| Formula | Case | Method | Remark | E_B(Te 3d) − E_B(Te 3d, perfect crystal) [eV] | Te 3d BE shift due to initial-state effects, relative to the perfect lattice [eV] | Final-state term of the Te 3d CLS (referenced to the defect-free bulk) [eV] |
|---|---|---|---|---|---|---|
| CdTe (cadmium(II) telluride) | Te_i center, charge 0, atom: Te with 1 Te at 2.75 Å and 2 Cd at 2.77 to 2.87 Å, part of the defect | r2SCAN ΔSCF | such values missed their lab check, which had only other elements | -0.23 | -0.21 | -0.02 |